First-principles data

PBEsol gives HfAg3 (P4/nmm) an elastic constant C<sub>33</sub> of 127.0 GPa, an elastic constant C<sub>44</sub> of 72.20 GPa, a Hill-averaged Poisson ratio of 0.368, a polycrystalline longitudinal sound velocity of 3.780 km/s, a v<sub>t</sub> (polycrystal) of 1.727 km/s and a Θ<sub>D</sub> (elastic) of 221.4 K.
PBEsol gives Ga2PAs (P4/mmm) an elastic constant C<sub>33</sub> of 171.5 GPa, an elastic constant C<sub>44</sub> of 16.95 GPa, a Hill-averaged Poisson ratio of 0.355, a polycrystalline longitudinal sound velocity of 4.712 km/s, a v<sub>t</sub> (polycrystal) of 2.231 km/s and a Θ<sub>D</sub> (elastic) of 287.3 K.
HSE06 gives Nb<sub>2</sub>VC<sub>2</sub> (P4/mbm) an elastic constant C<sub>33</sub> of 517.0 GPa, an elastic constant C<sub>44</sub> of 153.3 GPa, a maximum zone-centre vibrational frequency of the computational cell of 640.7 1/cm, a Nb<sub>3</sub>C<sub>2</sub>–V<sub>3</sub>C<sub>2</sub> mixing energy (P4/mbm endmembers as reference) of -72.32 meV atom⁻¹, a Hill-averaged Poisson ratio of 0.275 and a polycrystalline longitudinal sound velocity of 8.062 km/s.
PBEsol gives Sr<sub>3</sub>HfAl<sub>2</sub>O<sub>9</sub> (P-3m1) an elastic constant C<sub>33</sub> of 269.5 GPa, an elastic constant C<sub>44</sub> of 92.75 GPa and a Hill-averaged Poisson ratio of 0.265.
PBEsol predicts that Sr<sub>2</sub>NiCu (P6<sub>3</sub>/mmc) has an elastic constant C<sub>33</sub> of 33.37 GPa, an elastic constant C<sub>44</sub> of 5.03 GPa, a Hill-averaged Poisson ratio of 0.317, a polycrystalline longitudinal sound velocity of 3.097 km/s, a v<sub>t</sub> (polycrystal) of 1.604 km/s and a Θ<sub>D</sub> (elastic) of 174.4 K.
PBEsol predicts that NbRh5In4 (P4/mmm) has an elastic constant C<sub>33</sub> of 231.9 GPa, an elastic constant C<sub>44</sub> of 95.80 GPa, a Hill-averaged Poisson ratio of 0.334, a polycrystalline longitudinal sound velocity of 5.006 km/s, a v<sub>t</sub> (polycrystal) of 2.502 km/s and a Θ<sub>D</sub> (elastic) of 331.2 K.
PBEsol predicts that TiWN (I4<sub>1</sub>md) has an elastic constant C<sub>33</sub> of 352.4 GPa, an elastic constant C<sub>44</sub> of 114.0 GPa, a Hill-averaged Poisson ratio of 0.292, a polycrystalline longitudinal sound velocity of 6.182 km/s, a v<sub>t</sub> (polycrystal) of 3.350 km/s and a Θ<sub>D</sub> (elastic) of 489.9 K.
PBEsol gives ordered Ga<sub>0.75</sub>Al<sub>0.25</sub>P<sub>0.5</sub>Sb<sub>0.5</sub> (R3m) an elastic constant C<sub>33</sub> of 134.2 GPa, an elastic constant C<sub>44</sub> of 32.55 GPa, a Hill-averaged Poisson ratio of 0.260, an empirically predicted hardness H<sub>V</sub> of 5.422 GPa, a polycrystalline longitudinal sound velocity of 4.896 km/s and a v<sub>t</sub> (polycrystal) of 2.788 km/s.
PBEsol gives ordered Hf<sub>0.25</sub>Zr<sub>0.5</sub>Ti<sub>0.25</sub>N (P4mm) an elastic constant C<sub>33</sub> of 593.7 GPa, an elastic constant C<sub>44</sub> of 130.5 GPa, a Hill-averaged Poisson ratio of 0.247, a polycrystalline longitudinal sound velocity of 7.574 km/s, a v<sub>t</sub> (polycrystal) of 4.391 km/s and a Θ<sub>D</sub> (elastic) of 649.1 K.
r2SCAN+D3(BJ) gives ZrHf2Se6 (P-31m) an elastic constant C<sub>33</sub> of 38.03 GPa, an elastic constant C<sub>44</sub> of 11.11 GPa and a Hill-averaged Poisson ratio of 0.215.
PBEsol gives Zr2Ni3CuGa2 (P3m1) an elastic constant C<sub>33</sub> of 266.8 GPa, an elastic constant C<sub>44</sub> of 63.13 GPa, a Hill-averaged Poisson ratio of 0.306, a polycrystalline longitudinal sound velocity of 5.625 km/s, a v<sub>t</sub> (polycrystal) of 2.976 km/s and a Θ<sub>D</sub> (elastic) of 407.7 K.
HSE06 predicts that Ti<sub>2</sub>CAs (P6<sub>3</sub>/mmc) has an elastic constant C<sub>33</sub> of 336.6 GPa, an elastic constant C<sub>44</sub> of 166.7 GPa and a Hill-averaged Poisson ratio of 0.329.
PBEsol gives SrNiAgGe (P4/nmm) an elastic constant C<sub>33</sub> of 71.72 GPa, an elastic constant C<sub>44</sub> of 11.67 GPa, a Hill-averaged Poisson ratio of 0.348, a polycrystalline longitudinal sound velocity of 3.478 km/s, a v<sub>t</sub> (polycrystal) of 1.677 km/s and a Θ<sub>D</sub> (elastic) of 203.0 K.
GFN1-xTB (tight binding) predicts that Ag<sub>2</sub>ZnBr<sub>4</sub> (P-42m) has an elastic constant C<sub>33</sub> of 22.10 GPa, an elastic constant C<sub>44</sub> of 7.15 GPa, a maximum zone-centre vibrational frequency of the computational cell of 190.3 1/cm, a Hill-averaged Poisson ratio of 0.353, a polycrystalline longitudinal sound velocity of 2.129 km/s and a v<sub>t</sub> (polycrystal) of 1.015 km/s.
PBEsol predicts that HfNbInC (P-3m1) has an elastic constant C<sub>33</sub> of 272.9 GPa, an elastic constant C<sub>44</sub> of 102.7 GPa, a Hill-averaged Poisson ratio of 0.224, a polycrystalline longitudinal sound velocity of 5.412 km/s, a v<sub>t</sub> (polycrystal) of 3.228 km/s and a Θ<sub>D</sub> (elastic) of 419.5 K.
PBEsol predicts that Ti<sub>3</sub>Zn<sub>2</sub>Ga (P4/mmm) has an elastic constant C<sub>33</sub> of 173.5 GPa, an elastic constant C<sub>44</sub> of 111.1 GPa and a Hill-averaged Poisson ratio of 0.306.
r²SCAN gives AgO (P4<sub>2</sub>/mmc) an elastic constant C<sub>33</sub> of 225.5 GPa, an elastic constant C<sub>44</sub> of 3.38 GPa and a Hill-averaged Poisson ratio of 0.467.
PBEsol gives Sc<sub>4</sub>Pt<sub>3</sub>Ga (R-3m) an elastic constant C<sub>33</sub> of 205.2 GPa, an elastic constant C<sub>44</sub> of 29.64 GPa, a Hill-averaged Poisson ratio of 0.366, a polycrystalline longitudinal sound velocity of 4.316 km/s, a v<sub>t</sub> (polycrystal) of 1.984 km/s and a Θ<sub>D</sub> (elastic) of 255.9 K.
PBEsol predicts that ordered Ba<sub>0.5</sub>Sr<sub>0.5</sub>Se<sub>0.75</sub>Te<sub>0.25</sub> (I4/mmm) has an elastic constant C<sub>33</sub> of 98.12 GPa, an elastic constant C<sub>44</sub> of 16.19 GPa, a maximum zone-centre vibrational frequency of the computational cell of 151.2 1/cm, a Ba<sub>4</sub>Se<sub>3</sub>Te–Sr<sub>4</sub>Se<sub>3</sub>Te mixing energy (I4/mmm endmembers as reference) of 36.47 meV atom⁻¹, a Hill-averaged Poisson ratio of 0.253 and a polycrystalline longitudinal sound velocity of 3.809 km/s.
r²SCAN gives Zr<sub>2</sub>Co (I4/mcm) an elastic constant C<sub>33</sub> of 179.0 GPa, an elastic constant C<sub>44</sub> of 31.49 GPa and a Hill-averaged Poisson ratio of 0.404.
PBEsol predicts that ordered W<sub>0.25</sub>Mo<sub>0.75</sub>Ru (P-6m2) has an elastic constant C<sub>33</sub> of 585.1 GPa, an elastic constant C<sub>44</sub> of 123.4 GPa, a Hill-averaged Poisson ratio of 0.312, a polycrystalline longitudinal sound velocity of 6.188 km/s, a v<sub>t</sub> (polycrystal) of 3.232 km/s and a Θ<sub>D</sub> (elastic) of 442.9 K.
PBEsol predicts that Y<sub>3</sub>RhAg<sub>2</sub>Ga<sub>3</sub> (P-62m) has an elastic constant C<sub>33</sub> of 109.8 GPa, an elastic constant C<sub>44</sub> of 40.62 GPa, a maximum zone-centre vibrational frequency of the computational cell of 202.5 1/cm, a Hill-averaged Poisson ratio of 0.365, a polycrystalline longitudinal sound velocity of 4.149 km/s and a v<sub>t</sub> (polycrystal) of 1.911 km/s.
r²SCAN predicts that LaRhGa<sub>4</sub>Si<sub>2</sub> (P4/mmm) has an elastic constant C<sub>33</sub> of 148.9 GPa, an elastic constant C<sub>44</sub> of 54.47 GPa, a Hill-averaged Poisson ratio of 0.335, a polycrystalline longitudinal sound velocity of 4.784 km/s, a v<sub>t</sub> (polycrystal) of 2.385 km/s and a Θ<sub>D</sub> (elastic) of 302.4 K.
PBEsol gives Pd<sub>3</sub>In (P6<sub>3</sub>/mmc) an elastic constant C<sub>33</sub> of 281.0 GPa, an elastic constant C<sub>44</sub> of 40.87 GPa, a Hill-averaged Poisson ratio of 0.383, a polycrystalline longitudinal sound velocity of 4.477 km/s, a v<sub>t</sub> (polycrystal) of 1.951 km/s and a Θ<sub>D</sub> (elastic) of 262.1 K.
HSEsol gives Y4InS3 (I4/mmm) an elastic constant C<sub>33</sub> of 213.6 GPa, an elastic constant C<sub>44</sub> of 34.86 GPa, a Hill-averaged Poisson ratio of 0.243, a polycrystalline longitudinal sound velocity of 5.449 km/s, a v<sub>t</sub> (polycrystal) of 3.173 km/s and a Θ<sub>D</sub> (elastic) of 370.5 K.
r²SCAN predicts that Ca2AgGaSe4 (I-42m) has an elastic constant C<sub>33</sub> of 52.54 GPa, an elastic constant C<sub>44</sub> of 3.34 GPa, a Hill-averaged Poisson ratio of 0.437, a polycrystalline longitudinal sound velocity of 3.529 km/s, a v<sub>t</sub> (polycrystal) of 1.178 km/s and a Θ<sub>D</sub> (elastic) of 128.4 K.
PBEsol predicts that VPt<sub>8</sub> (I4/mmm) has an elastic constant C<sub>33</sub> of 385.0 GPa, an elastic constant C<sub>44</sub> of 127.6 GPa, a Hill-averaged Poisson ratio of 0.343, a polycrystalline longitudinal sound velocity of 4.562 km/s, a v<sub>t</sub> (polycrystal) of 2.229 km/s and a Θ<sub>D</sub> (elastic) of 304.1 K.
PBEsol predicts that ordered Cd<sub>0.8</sub>Zn<sub>0.2</sub>S<sub>0.2</sub>Te<sub>0.8</sub> (R3m) has an elastic constant C<sub>33</sub> of 78.11 GPa, an elastic constant C<sub>44</sub> of 13.59 GPa, a Hill-averaged Poisson ratio of 0.343, a polycrystalline longitudinal sound velocity of 3.418 km/s, a v<sub>t</sub> (polycrystal) of 1.672 km/s and a Θ<sub>D</sub> (elastic) of 178.2 K.
PBEsol gives Ti4SnC2P (P-6m2) an elastic constant C<sub>33</sub> of 320.7 GPa, an elastic constant C<sub>44</sub> of 133.0 GPa, a Hill-averaged Poisson ratio of 0.216, a polycrystalline longitudinal sound velocity of 7.591 km/s, a v<sub>t</sub> (polycrystal) of 4.567 km/s and a Θ<sub>D</sub> (elastic) of 633.1 K.
PBEsol gives Co<sub>2</sub>PtNi<sub>2</sub>Al<sub>5</sub> (P4/mmm) an elastic constant C<sub>33</sub> of 219.5 GPa, an elastic constant C<sub>44</sub> of 122.9 GPa, a Hill-averaged Poisson ratio of 0.303, a polycrystalline longitudinal sound velocity of 6.215 km/s, a v<sub>t</sub> (polycrystal) of 3.302 km/s and a Θ<sub>D</sub> (elastic) of 479.1 K.
PBEsol gives Hf<sub>6</sub>GaSb<sub>2</sub> (P-62m) an elastic constant C<sub>33</sub> of 171.7 GPa, an elastic constant C<sub>44</sub> of 76.71 GPa, a Hill-averaged Poisson ratio of 0.286, a polycrystalline longitudinal sound velocity of 4.187 km/s, a v<sub>t</sub> (polycrystal) of 2.293 km/s and a Θ<sub>D</sub> (elastic) of 277.7 K.
rVV10 predicts that ZrSn<sub>2</sub>S<sub>6</sub> (P-31m) has an elastic constant C<sub>33</sub> of 33.15 GPa, an elastic constant C<sub>44</sub> of 7.90 GPa and a Hill-averaged Poisson ratio of 0.284.